Ni (111) coating on orthorhombic perovskite-structured NaTaO3 (001) / r2SCAN+rVV10 / interface spacing: 1.56 Å
I-43d Bi4Ge3O12(100) on I-42m NiSi3P4(100) / r2SCAN+rVV10 / work of separation per unit area: 1.44 J/m^2 / minimum interfacial distance: 1.59 Å / interface dipole potential step ΔV: 0.707 eV